PtMg₂ (Fm3̄m) / DFT-PBE / lowest optical phonon at the zone centre (negative if imaginary) 192.4 cm⁻¹
Li₂CuAs (Fm3̄m) / SevenNet-0 (machine-learned potential) (remark: without LO-TO splitting) / highest zone-center phonon frequency 364 cm-1
Ga6PNAs3Sb (Cm), +1% biaxial strain in the (010) plane / DFT-PBE / volume 22.1 Å³/atom
CaHBr, sheet / PBE+SOC / calculated band gap 4.19 eV
BN (F4̄3m) / GW (G₀W₀@PBE) / calculated band gap 6.04 eV; vs measured: band gap = 6.5 eV (cubic, 300 K)
ordered Ge₀.₁₂₅Sn₀.₈₇₅ (P4̄3m), uniaxial [110] strain of +0.8% / PBEsol+D3(BJ) / density of states within about 0.2 eV of the Fermi level 0.079 states/eV per atom
ordered Mg₀.₅Zn₀.₅Se (R3̄m) / LAK / mean electron effective mass 0.24 m_e
Mg2Hg2S3Se (R3m), on the lattice of Cd2Hg2S3Se / DFT-PBE / mean electron effective mass 0.08 m_e
NbWMo₂ (Pm), (001) plane strained biaxially by -1.5% / PET-OMAD-S (machine-learned potential) / energy relative to the unstrained cell 7.247 meV/atom / mean in-plane stress, positive in tension -4.862 GPa
ordered InP₀.₅As₀.₅ (P3m1), uniaxial [0001] strain of -1% / PET-OMat-S (machine-learned potential) / lowest optical phonon at the zone centre (negative if imaginary) 44.57 cm⁻¹
Bi₂RuFeO₆ (R3) / DFT-HSE06 (remark: doubtful) / net magnetic moment 0.40 μB/atom
Sc₂AlN₃ (P3̄m1) / HSEsol / calculated band gap 1.36 eV
HfVS₄, sheet, uniaxially strained in-plane by +0.8%, normal to a shortest lattice vector / DFT-PBEsol / work function 5.78 eV
cubic CsSnI₃ (Pm3̄m) / SevenNet-0+D3(BJ) (machine-learned potential) / formation energy -1.25 eV/atom
GaBPSb (P3m1), (101̄0) plane strained biaxially by +1.6% / DFT (LDA) / lowest optical phonon at the zone centre (negative if imaginary) 77.61 cm⁻¹
IrCoAl₂ (P4/mmm) / DFT-PBEsol / net magnetic moment 0.04 μB/atom
VTaO₄ (I4₁md), (001) plane strained biaxially by -1% / DFT-PBEsol / net magnetic moment 0.33 μB/atom
ordered Mg₀.₂₅Cd₀.₂₅Zn₀.₅O (P3m1) / DFT-PBEsol / hole mass (harmonic mean over directions) 0.473 m_e
BiSbS₃ (C2), (001) plane strained biaxially by +1% / r2SCAN+D4 / volume 26.7 Å³/atom
Co₉Al₂Ge (P3̄m1) / DFT-PBEsol / density 8.306 g/cm³ / mean distance to the nearest neighbour 2.481 Å / lattice constant a 4.984 Å / lattice constant c 6.105 Å / mean distance from the Co site to its 12 nearest neighbours 2.492 Å
Pt5NiSi3 (Amm2) / DFT-PBEsol / density of states within about 0.2 eV of the Fermi level 0.219 states/eV per atom
LaNi₂SnGe (I4mm) / DFT-r2SCAN / density of states within about 0.2 eV of the Fermi level 0.734 states/eV per atom
MgSnO3 (R3c), -1% uniaxial strain along [0001] / PET-OMat-S (machine-learned potential) / volume 11.5 Å³/atom
BiInSe2Te, sheet, -1% biaxial strain in its plane / DFT-PBEsol / energy relative to the unstrained cell 1.962 meV/atom / mean in-plane stress, positive in tension -0.910 N/m